Computed values

HfZrMoRh [P4mm]
functional: r2SCAN meta-GGA
average Bader volume of Hf: 14.1 Å3
average Bader volume of Zr: 14.1 Å3
average Bader volume of Mo: 21.3 Å3
average Bader volume of Rh: 21.9 Å3